Calculated properties

| Crystal | Symmetry | System | Method | Theoretical band gap [eV] |
|---|---|---|---|---|
| Hf2CrIn | P4/mmm | (110) surface, 9.2 Å film | hybrid DFT (HSE06) | 0.00 |
| AlPd₈Fe₂ | C2/m | - | DFT-PBEsol | 0.00 |
| Pt₂TaMg | - | thin (110)-oriented layer, approx. thickness 12 Å, In instead of the outermost Mg | MS-PBEl | 0.00 |
| Sr3Au2In7 | C2/m | (100) surface, 5.0 Å film | DFT (r2SCAN) | 0.00 |
| Al₃As₂Sb | Pmn2₁ | - | hybrid DFT (HSE06) | 1.28 |
| In₃Cu | P2₁/m | - | optPBE-vdW | 0.00 |
| (100)-oriented AlIn₂N₃ surface | I-4m2 | film 6.7 angstroms in thickness | DFT (LDA) | 0.71 |
| InCuY | P-62m | - | hybrid DFT (HSE06) | 0.00 |